{"compound": "RhCo3", "space_group": "Pm-3m", "system": "(311)-oriented surface, t_film = 4.3 Å", "method": "PBEsol", "D(E) averaged from about 0.2 eV below to about 0.2 eV above EF [states/eV per atom]": 1.257, "spin polarisation near the Fermi level [%]": -63.19, "maximum local spin moment [μ_B]": 1.955}
{"compound": "CdZn3STe3", "space_group": "Amm2", "method": "PBEsol", "directionally averaged hole effective mass (harmonic mean) [mₑ]": 0.194, "Hill shear modulus [GPa]": 22.10, "Hill-averaged Young's modulus [GPa]": 58.19, "Γ-point frequency of the computational cell's topmost phonon branch [cm-1]": 272.3, "polycrystalline Poisson's ratio ν (Hill average)": 0.316, "polycrystalline P-wave velocity [km s⁻¹]": 3.851}
{"compound": "Ti2PBi", "space_group": "P63/mmc", "method": "r2SCAN+SOC", "calculated Eg [eV]": 0.00}
{"compound": "CaCuBi", "space_group": "F-43m", "system": "(110) surface, 4.7 Å film", "method": "r2SCAN", "calculated Eg (direct) [eV]": 0.169}
{"compound": "Ni3Sb", "space_group": "Pm-3m", "system": "(111)-oriented surface, t_film = 6.4 Å", "method": "r2SCAN", "E_surf [J/m2]": 1.24}
{"compound": "TiNiAg", "space_group": "I4mm", "method": "PBEsol", "bulk modulus K [GPa]": 157}
{"compound": "ordered CaAs1.75P0.25", "space_group": "Cm", "method": "AM05", "remark": "doubtful: it includes the strain energy of another functional's geometry", "ΔEf [eV per atom]": -0.72}
{"compound": "Ca2RuH6", "space_group": "Fm-3m", "system": "(111)-oriented surface, t_film = 8.2 Å", "method": "HSE06", "electron affinity (EA) [eV]": 0.85}
{"compound": "Bi4Ta2O11", "space_group": "P-1", "system": "germanium-on-tantalum substitution (site 2 of 2), 1 out of 4", "method": "r2SCAN", "net spin magnetization integrated over the cell [μ_B]": 1, "maximum local spin moment [μ_B]": 0.198}
{"compound": "TiNbAl4", "space_group": "Pm", "method": "PBEsol", "volume per atom [Å^3/atom]": 15.7}
{"compound": "PdAuSb2", "space_group": "P-3m1", "method": "MACE-MPA-0 (machine-learned potential)", "lowest Γ-point phonon frequency excluding acoustic modes (imaginary reported as negative) [cm-1]": 46.11}
{"compound": "CrCu7", "space_group": "Fm-3m", "system": "neutral chromium antisite on the copper site (next to 12 Cu), Cu-rich case, periodic cell with 32 atoms", "method": "PBEsol", "defect formation energy [eV]": -0.07}